Simulation summary

r2SCAN gives the (11-20) surface of K4HgP2 (R-3m) (14.0 Å film) an electron affinity of 1.96 eV.
PBEsol predicts that a neutral O interstitial (O_{i}) in Pb3S2Se (P-3m1, No. 164) (cell size N_atoms = 36) has a calculated gap between filled and empty levels of 0.127 eV.
PBE gives MoCoNiCu (I-4m2, No. 119) a density of states within about 0.2 eV of the Fermi level of 0.820 states/eV per atom and a mean Fermi velocity of 2.720 10⁵ m/s.
PET-MAD-S 1.6 (machine-learned potential) predicts that substitutional As on the Se site (As_{Se}) in MoSeTe (P-6m2, No. 187) (1 out of 8) (remark: doubtful: it includes the strain energy of another functional's geometry) has a substitution energy of 0.97 eV.
HSE06@PBE predicts that Cs2Pb2BrCl5 (I4/mmm, No. 139) has a calculated band gap of 2.35 eV.
MACE-MPA-0 (machine-learned potential) predicts that NaMnSb(100) (P4/nmm, No. 129) (10.8 Å thick) (remark: not the ground state) has a surface energy of 0.55 J/m².
r2SCAN predicts that a (110)-oriented slab of MgTaN2 (approx. thickness: 9 Å, orientation: {100} (parent cubic basis)) has a density of states within about 0.2 eV of the Fermi level of 0.159 states/eV per atom.
PBE gives substitutional N on the O site (N_{O}) in alpha-quartz silicon(IV) oxide (P3_221, No. 154) (1 out of 18) a net spin moment of the cell of 1 μB and a largest spin moment on one atom of 0.292 μB.